First-principles data

Calculations on tetragonal CsCaP (#129) with GGA-PBEsol yield an energy of formation of -0.8 eV per atom.

With GGA-PBEsol, we obtain for rhombohedral ordered Ti0.2Hf0.8 (#166) a resistivity times mean free path, ρλ (in the basal plane) of 7.446 10⁻¹⁶ Ω m² and a resistivity times mean free path, ρλ (along c) of 7.380 10⁻¹⁶ Ω m².

With GGA-PBEsol, we obtain for Si3GeSn2 (I-4m2) (+3% biaxial strain in the (001) plane, other dimensions held) an energy relative to the unstrained cell of 19.16 meV/atom and a mean in-plane stress, positive in tension of 3.937 GPa.

With MS1, we obtain for tetragonal TaW2N3 (#123) a density of states within about 0.2 eV of the Fermi level of 0.220 states/eV per atom.

Calculations on rhombohedral HfV3S6 (#148) with HSE06 yield a highest zone-centre vibration of the computed cell of 433.0 cm⁻¹.

With r²SCAN, we obtain for tetragonal Li2HgCl4 (#121) (at p = 0.5 GPa) a static permittivity of 6.

With PET-OMAD-S (machine-learned potential), we obtain for tetragonal LaCu2GaGe (#107) a lowest optical phonon at the zone centre (negative if imaginary) of 39.71 cm⁻¹.

Calculations on WMo2C3 (Cm) with PET-MAD-S 1.6 (machine-learned potential) (remark: without LO-TO splitting) yield a top optical phonon of 606 cm⁻¹.